K2 Mo3 S3 [P-6m2] by r²SCAN+rVV10, from the Fermi surface => mean free-carrier plasma frequency ωpl 2.37 eV
Ag1 F3 Pb1 [R3c] by DFT-r2SCAN => formation energy from the elements -1.97 eV atom⁻¹
B1 N1 [Cmme] by r²SCAN+D4 => crystal density 2.23 g/cm³, energy above the convex hull of competing phases 303 meV per atom; vs experiment: B1 N1 (zinc blende (c-B1 N1), F-43m): density = 3.47 g/cm³
As2 Ge2 Mg1 S2 [R-3m] by DFT-HSE06 => theoretical energy gap 1.83 eV
Ba1 Nb1 Te3 [P6_3/mmc] by vdW-DF3-opt2 => total magnetic moment per atom 0.00 Bohr magnetons per atom
ScHfTi2N4 [P4/mmm] by DFT-r2SCAN => theoretical energy gap 0.00 eV
NaZrS2 [R-3m] by DFT-r2SCAN => total magnetic moment per atom 0.00 Bohr magnetons per atom
NaNbS2 [P63/mmc], temperature: 300 by Boltzmann equation in PET-MAD, on a structure that the potential relaxed and DFT didn't => proportion of lattice thermal conductivity due to interband phonon tunnelling at 300 K (Boltzmann transport, machine-learned interatomic potential) 1 %, four-phonon scattering fraction for heat-carrying phonons at 300 K (BTE, MLIP) 8 %, mean free path above which phonons carry half of the heat at 300 K (Boltzmann transport, machine-learned potential) 43.3 nm